First-principles data

PBE+D3 gives β-Si$_3$N$_4$ a theoretical largest energy gap near the Fermi level of 4.219 eV and a theoretical E$_{LUMO}$ − E$_{HOMO}$ of 4.219 eV. In the lab, Si3N4 (amorphous) shows a band gap of 5.0 eV (298 K).

HSEsol predicts that a neutral Te vacancy in Zn5S3Te2 in C2 (40-atom cell) has a theoretical largest energy gap near the Fermi level of 2.556 eV and a theoretical E$_{LUMO}$ − E$_{HOMO}$ of 2.556 eV.

PBE gives a neutral vacant S site in LiYS$_2$ in R-3m (28-atom simulation cell) a theoretical largest energy gap near the Fermi level of 1.952 eV and a theoretical E$_{LUMO}$ − E$_{HOMO}$ of 0.015 eV.

vdW-DF-cx gives Cd$_6$SSe$_5$ in R3 a theoretical largest energy gap near the Fermi level of 0.541 eV and a theoretical E$_{LUMO}$ − E$_{HOMO}$ of 0.541 eV.

HSE06+D3(BJ) gives a substitutional Ag impurity at the Zn site in MgZnO$_2$ in R-3m (site fraction 1/7) a theoretical largest energy gap near the Fermi level of 2.568 eV, a theoretical E$_{LUMO}$ − E$_{HOMO}$ of 0.000 eV, a total spin moment per cell of 1 μ_B and a maximum local spin moment of 0.408 μ_B. When Mg0.5Zn0.5O (alloy) is measured, the band gap is 4.5 eV (film, metastable solid solution).

PBEsol predicts that SrMgSe$_2$ in R-3m (-1.5% biaxial epitaxial strain on (0001), i.e. {111} referred to the cubic parent cell) has a theoretical largest energy gap near the Fermi level of 2.141 eV and a theoretical E$_{LUMO}$ − E$_{HOMO}$ of 2.141 eV.

LDA gives InGaZnO4 in R3m a theoretical largest energy gap near the Fermi level of 1.170 eV and a theoretical E$_{LUMO}$ − E$_{HOMO}$ of 1.170 eV. Experimentally, InGaZnO4 (R-3m) has a band gap of 3.5 eV (single crystal).

PBEsol+D3(BJ) gives a neutral vacant O site (site 2 of 2) in SnSiO$_4$ in C222$_1$ (24-atom simulation cell) a theoretical largest energy gap near the Fermi level of 3.132 eV and a theoretical E$_{LUMO}$ − E$_{HOMO}$ of 3.132 eV.